First-principles data

| Compound | System | Theory | Remark | Result |
|---|---|---|---|---|
| V_O near the a-SiO$_2$/a-InGaZnO$_4$ interface, model 2 | site in the amorphous SiO$_2$ film, 2.9 Å off interface 1, CN = 2 (Si) | r2SCAN meta-GGA | one site in one model; a metastable level in HSE06; the defect moves or rebonds away from this site; includes a wider rearrangement of the stack; the carrier is trapped on other atoms nearby; not converged with the cell's size; the same calculation in HSE06 missed its lab check | +1/0 trap level above the valence band edge of amorphous InGaZnO$_4$ 1.17 eV |
| oxygen-vacancy–nitrogen complex near the interface of an amorphous Al$_2$O$_3$ film on amorphous InGaZnO$_4$ | 2.0 angstroms inside the Al$_2$O$_3$ (amorphous) from interface 1 | TASK | one site in one model; the glass itself may hold the carrier; includes a wider rearrangement of the stack; the same calculation in HSE06 missed its lab check | +2/-1 trap level above the valence band edge of amorphous InGaZnO$_4$ 0.71 eV |